Calculated properties

I(ads) on Mo3Si(110) (Si termination, Mo precoverage 17.7 nm⁻²), surface cell area 1.35 nm²
functional: rev-vdW-DF2
shortest bond from adsorbate I to surface Mo: 2.79 Å

CH3CHI adsorbed on Mo(110) precovered with 3.6 PF3 per nm², 1.12 nm² cell
functional: rev-vdW-DF2
shortest bond from adsorbate I to surface Mo: 2.86 Å
longest C-H bond length within the adsorbate: 1.11 Å
C-C bond length within the adsorbate: 1.47 Å
C-I bond length within the adsorbate: 2.14 Å